crystal; symmetry; theory; remark; result
Ga3InN6Sc2; Pm; r²SCAN; doubtful; hole eff. mass (directional harmonic avg.) 0.652 m_0
Au2Cs2SeTe3Zn2; Cm; r²SCAN+D4; -; "hole eff. mass (directional harmonic avg.) 0.589 m_0; E_mix (ref. CsAuZnSe2 and CsAuZnTe2, both Cmme) 4.218 meV per atom"
CaCs2O2; P-3m1; PBEsol; -; "hole eff. mass (directional harmonic avg.) 3.326 m_0; shear modulus (VRH average) 9.30 GPa; polycrystalline Young's modulus (Hill) 24.16 GPa; elastic stiffness coefficient c11 76.28 GPa; elastic stiffness coefficient c12 25.16 GPa"
AlGa2InSb4; I-4; r²SCAN; -; "hole eff. mass (directional harmonic avg.) 0.097 m_0; ω_max(Γ) of the simulation cell 301.0 cm^-1; E_mix (ref. InAl3Sb4 and InGa3Sb4, both I-42m) 1.470 meV per atom"
KLiSn2Br6; R3; r²SCAN; -; hole eff. mass (directional harmonic avg.) 0.705 m_0
AuFrS; Cmcm; r²SCAN; -; hole eff. mass (directional harmonic avg.) 0.361 m_0
AgBiBr6Li2; R3; r²SCAN; -; hole eff. mass (directional harmonic avg.) 1.443 m_0
lithium gallium telluride; P-4m2; rSCAN; doubtful; hole eff. mass (directional harmonic avg.) 0.374 m_0
scandium aluminate; R3c; AM05; -; hole eff. mass (directional harmonic avg.) 1.111 m_0
C4Si3Ti; Amm2; WC; doubtful; hole eff. mass (directional harmonic avg.) 1.451 m_0
Br3ClCs2F2Se; Fmm2; r²SCAN+D3(BJ)-ATM; doubtful; hole eff. mass (directional harmonic avg.) 1.656 m_0
LiCdAs; P63mc; r²SCAN; doubtful: the gap is so narrow that the bands may be inverted; hole eff. mass (directional harmonic avg.) 0.123 m_0